DFT results

## phenacite-type Ge3N4, +2% (0001) biaxial strain
DFT (PBEsol) results
strain energy: 12.34 meV atom⁻¹
average in-plane normal stress (+ tensile, − compressive): 7.796 GPa

## orthorhombic W3MoO12 (Pmmm), uniaxially strained by +0.5% along [100]
DFT (PBE) results
strain energy: 0.614 meV atom⁻¹
uniaxial stress (tension positive): 2.857 GPa

## HfPtSe4 (P2/m), +1% biaxial strain in the (100) plane
rVV10 results
strain energy: 1.616 meV atom⁻¹
average in-plane normal stress (+ tensile, − compressive): 1.070 GPa

## Cs2SnGeI6 (P4/m), -3% uniaxial strain along [100]
PET-OMAD-S (machine-learned potential) results
strain energy: 1.983 meV atom⁻¹
uniaxial stress (tension positive): -0.482 GPa

## rhombohedral SrCaSTe (R3m), uniaxially strained by +2% along [0001]
rVV10 results
strain energy: 2.121 meV atom⁻¹
uniaxial stress (tension positive): 1.173 GPa

## cubic Ca2TiSiO6 (Fm-3m), uniaxial [001] strain of +2.4%, laterally clamped
DFT (PBE) results
strain energy: 5.450 meV atom⁻¹
uniaxial stress (tension positive): 7.115 GPa

## O1-NiO2 (P-3m1), -0.5% biaxial strain in the (0001) plane
PET-MAD-S 1.6+D3(BJ) (machine-learned potential) results
strain energy: 0.613 meV atom⁻¹
average in-plane normal stress (+ tensile, − compressive): -2.087 GPa

## tetragonal Ba2F2ClI (P4mm), uniaxially strained by -0.5% along [110]
DFT-LDA results
strain energy: 0.120 meV atom⁻¹
uniaxial stress (tension positive): -0.311 GPa

## B4 MgO, -1.5% (11-20) biaxial strain
rigid-ion Morse (force field) results
strain energy: 1.513 meV atom⁻¹
average in-plane normal stress (+ tensile, − compressive): -1.221 GPa

## orthorhombic RuCo2NiSi8 (Pmmm), under +1.2% shear between [010] and [100]
PET-OMat-S (machine-learned potential) results
strain energy: 0.362 meV atom⁻¹
shearing stress: 0.758 GPa

## monoclinic In4PAsSb2 (Cm), +1% (001) biaxial strain
DFT (PBEsol) results
strain energy: 1.423 meV atom⁻¹
average in-plane normal stress (+ tensile, − compressive): 0.756 GPa

## orthorhombic MgZnSnO4 (Imma), +1% (001) biaxial strain
SevenNet-0 (machine-learned potential) results
strain energy: 1.110 meV atom⁻¹
average in-plane normal stress (+ tensile, − compressive): 1.450 GPa

## CoAl3 (Pm-3m), +2.4% uniaxial strain along [111]
EAM (force field) results
strain energy: 3.070 meV atom⁻¹
uniaxial stress (tension positive): 2.773 GPa

## δ′-NbN (P63/mmc), -2% biaxial strain in the (10-10) plane
PET-OMAD-S (machine-learned potential) results
strain energy: 14.72 meV atom⁻¹
average in-plane normal stress (+ tensile, − compressive): -11.53 GPa

## alpha-Si3N4, uniaxially strained by +1.6% along [0001]
GFN1-xTB (tight binding) results
strain energy: 2.490 meV atom⁻¹
uniaxial stress (tension positive): 4.359 GPa

## In2PAs (P-4m2), +0.75% uniaxial strain along [001]
DFT (PBEsol) results
strain energy: 0.246 meV atom⁻¹
uniaxial stress (tension positive): 0.385 GPa

## cubic NaMg4Sc (F-43m), uniaxially strained by +1.2% along [111]
SevenNet-0 (machine-learned potential) results
strain energy: 0.416 meV atom⁻¹
uniaxial stress (tension positive): 0.432 GPa

## trigonal TaNbC (P-3m1), +1.5% (11-20) biaxial strain
r2SCAN meta-GGA results
strain energy: 9.797 meV atom⁻¹
average in-plane normal stress (+ tensile, − compressive): 7.305 GPa

## HfSnSe2Te2, sheet, +1.5% biaxial strain in its plane
DFT (PBE) results
remark: doubtful
strain energy: 3.503 meV atom⁻¹

## Sn3Ge (P-4m2), -2.4% biaxial strain in the (001) plane, other dimensions held
PET-OMAD-S (machine-learned potential) results
strain energy: 11.31 meV atom⁻¹
average in-plane normal stress (+ tensile, − compressive): -2.543 GPa

## Sn4S3Se, two-dimensional crystal, strained +2.25% along both in-plane axes
MACE-MPA-0 (machine-learned potential) results
strain energy: 6.306 meV atom⁻¹
average in-plane stress (tensile positive): 1.859 N/m

## alpha-quartz GeO2 (P3221), -1% biaxial strain in the (10-10) plane
rigid-ion Morse (force field) results
strain energy: 0.344 meV atom⁻¹
average in-plane normal stress (+ tensile, − compressive): -0.339 GPa

## monoclinic Ga3Al3As5Sb (Cm), +1% (001) biaxial strain
MACE-MPA-0+D3(BJ) (machine-learned potential) results
strain energy: 2.208 meV atom⁻¹
average in-plane normal stress (+ tensile, − compressive): 1.468 GPa

## orthorhombic CaCO3 (Pnma), +1.6% (001) biaxial strain
SevenNet-0+D3(BJ) (machine-learned potential) results
strain energy: 1.482 meV atom⁻¹
average in-plane normal stress (+ tensile, − compressive): 1.187 GPa

## monoclinic CsRbGe2Cl6 (Pm), uniaxially strained by -0.8% along [100]
SevenNet-0 (machine-learned potential) results
strain energy: 0.080 meV atom⁻¹
uniaxial stress (tension positive): -0.092 GPa

## monoclinic MgZn7O8 (Pm), uniaxial [010] strain of +1.6%, laterally clamped
PET-OMat-S (machine-learned potential) results
strain energy: 1.828 meV atom⁻¹
uniaxial stress (tension positive): 2.965 GPa

## monoclinic Ni2Pt2GeSi3 (Pm), uniaxially strained by +1.6% along [010]
DFT (PBE) results
strain energy: 1.243 meV atom⁻¹
uniaxial stress (tension positive): 1.708 GPa

## monoclinic SnGe3Se4 (Pm), uniaxially strained by +0.75% along [010]
DFT-LDA results
strain energy: 0.241 meV atom⁻¹
uniaxial stress (tension positive): 0.509 GPa

## In2GaAl3P6 (Cm), -1% uniaxial strain along [010]
GFN1-xTB (tight binding) results
strain energy: 0.659 meV atom⁻¹
uniaxial stress (tension positive): -0.922 GPa

## monoclinic Pd3Ni3GeSi2 (Pm), uniaxially strained by -1.5% along [100]
PET-OMat-S (machine-learned potential) results
strain energy: 1.091 meV atom⁻¹
uniaxial stress (tension positive): -1.807 GPa

## monoclinic HfZrO4 (Pc), +3% (001) biaxial strain
PET-OMat-S+D3(BJ) (machine-learned potential) results
strain energy: 24.98 meV atom⁻¹
average in-plane normal stress (+ tensile, − compressive): 11.17 GPa

## orthorhombic Al3PAs2 (Imm2), uniaxially strained by +2% along [100]
revPBE results
strain energy: 3.002 meV atom⁻¹
uniaxial stress (tension positive): 2.103 GPa